Computed values

Compound	System	Method	Remark	Result
decomposition of adsorbed NH2NH to adsorbed NH2 and NH over the Mo/N-terminated (001) surface of β-Mo2N	-	harmonic transition-state theory on RPBE//rev-vdW-DF2	-	200 °C forward rate constant, log10(k/s⁻¹) 8.2; 300 °C forward rate constant, log10(k/s⁻¹) 9.1; 400 °C forward rate constant, log10(k/s⁻¹) 9.8; log10 of the reverse reaction rate per site in s⁻¹ at unit coverages and 300 °C -7.6
(011) head-to-tail 90° domain wall in ferroelectric orthorhombic HfO2 (Pca21)	a twin that exchanges b and c, by the operation (a,c,b)	DFT-PBEsol	not checked against measurements	domain-wall energy 313.7 mJ/m²; barrier for the whole wall to move one step, with oxygen staying in its cation tetrahedron 17.4 mJ/m²; ΔP across the domain wall with O confined to its cation tetrahedron 77.1 μC cm⁻²
strained Si(001)-2x1:H (+3.0% in-plane, negative for compression)	neutral Ga atom on Si's site, 2.51 nm² surface cell	HSE06-D3(BJ)//r²SCAN+rVV10	r2SCAN+rVV10 missed its lab check; its electronic state is in doubt	E(layer 6) − E(layer 9) 0.00 eV; segregation energy from the ninth atomic layer to the top atomic layer, with that site's H gone to the gas as ½ H2 (negative if favourable) -0.34 eV
bare C54-TiSi2(001)	reaction Ru(tmm)(CO)3 → Ru(tmm)(CO)2* + CO* (Ru(tmm)(CO)3 = tricarbonyl(trimethylenemethane)ruthenium) at a full inhibitor layer of trimethoxy(propyl)silane (bound by Si(nPr)(OMe)3 → SiC5H13O2* + CH3O*; 1.3 per nm²), 1.57 nm² cell, gas at 10 Pa	transition-state theory on optB88-vdW//r²SCAN+rVV10	not checked against measurements; from a constrained structure, not a true saddle; the inhibitors move aside, over an unknown barrier; the slab has a lower form; the top may be a constrained point on the way into the layer; with estimated vibrations	Arrhenius activation energy for reaction from the adsorbed state (250 °C) 0.39 eV; log10 of the first-order rate constant for reaction of the adsorbed species, in s⁻¹, at 250 °C 9.7; log10(k_rev/s⁻¹) at 250 °C 6.5; lg(rf / s⁻¹) per site, reverse reaction excluded, T = 250 °C 2.7